Calculated properties

compound & system & method & remark & solute binding energy relative to a substitutional site in bulk Mo, negative if bound [eV] \\
\hline
bcc Mo Σ11 (113)[1$\bar{1}$0] symmetric tilt grain boundary containing Mg & replacing Mo at the most compressed boundary site, coverage of one solute atom per 0.99 nm² & r2SCAN meta-GGA & this method missed its lab check & 0.10 \\